We ran DFT-r2SCAN on Tc4Al3 in I4/mmm, No. 139 and found that its calculated density is 8.04 g/cm^3, its energy above the lowest-energy combination of other phases is 30 meV/atom, its cohesive energy (E_coh) is 5.56 eV atom⁻¹ and its D(E_F) is 0.37 per eV per atom.

We ran DFT-r2SCAN on Hf2CoCuGe2 in P3m1, No. 156 and found that its calculated density is 11.05 g/cm^3, its energy above the lowest-energy combination of other phases is 13 meV/atom, its cohesive energy (E_coh) is 5.43 eV atom⁻¹ and its D(E_F) is 0.11 per eV per atom.

When MgGe64 in P-43m is calculated with r²SCAN+rVV10, the calculated density is 5.27 g/cm^3, the energy above the lowest-energy combination of other phases is 43 meV/atom, the cohesive energy (E_coh) is 3.99 eV atom⁻¹ and the D(E_F) is 0.18 per eV per atom.

When vanadium hemicarbide in P-3m1, No. 164 is calculated with r²SCAN+rVV10, the calculated density is 5.90 g/cm^3, the energy above the lowest-energy combination of other phases is 11 meV/atom, the cohesive energy (E_coh) is 6.44 eV atom⁻¹ and the D(E_F) is 0.35 per eV per atom. In experiments on V2C (P-3m1), the density is 5.75 g/cm³ (Mo2C type, x-ray).

When Mo2SbS2 in P2_1/m, No. 11 is calculated with DFT-r2SCAN, the calculated density is 6.53 g/cm^3, the energy above the lowest-energy combination of other phases is -7 meV/atom, the cohesive energy (E_coh) is 4.55 eV atom⁻¹ and the D(E_F) is 0.36 per eV per atom.

We ran DFT-r2SCAN on SrMg6Ga2 in C2/m, No. 12 and found that its calculated density is 2.82 g/cm^3, its energy above the lowest-energy combination of other phases is 71 meV/atom, its cohesive energy (E_coh) is 2.12 eV atom⁻¹ and its D(E_F) is 0.44 per eV per atom.

When Fe3NiSi in R3m is calculated with DFT-r2SCAN, the calculated density is 7.52 g/cm^3, the energy above the lowest-energy combination of other phases is 58 meV/atom, the cohesive energy (E_coh) is 4.86 eV atom⁻¹ and the D(E_F) is 0.71 per eV per atom.

When half-Heusler HfCoBi is calculated with r²SCAN+rVV10, the calculated density is 12.89 g/cm^3, the energy above the lowest-energy combination of other phases is -66 meV/atom and the cohesive energy (E_coh) is 5.08 eV atom⁻¹.

When Sr2AuZn in Amm2 is calculated with r²SCAN+rVV10, the calculated density is 6.12 g/cm^3, the energy above the lowest-energy combination of other phases is 8 meV/atom, the cohesive energy (E_coh) is 2.84 eV atom⁻¹ and the D(E_F) is 0.62 per eV per atom.

When Ta2Te in P-3m1, No. 164 (spin-unpolarized) is calculated with r²SCAN+rVV10, the calculated density is 12.25 g/cm^3, the cohesive energy (E_coh) is 6.27 eV atom⁻¹ and the D(E_F) is 0.805 per eV per atom.

We ran r²SCAN+rVV10 on luzonite (Cu3AsS4) and found that its calculated density is 4.57 g/cm^3, its energy above the lowest-energy combination of other phases is 24 meV/atom, its cohesive energy (E_coh) is 3.76 eV atom⁻¹ and its D(E_F) is 0.03 per eV per atom. Experiment gives it a density of 4.4 g/cm³ (luzonite).

We ran r²SCAN+rVV10 on ilmenite-type cadmium metatitanate and found that its calculated density is 5.91 g/cm^3, its energy above the lowest-energy combination of other phases is -31 meV/atom and its cohesive energy (E_coh) is 5.56 eV atom⁻¹. As measured, it has a density of 5.8 g/cm³ (ilmenite).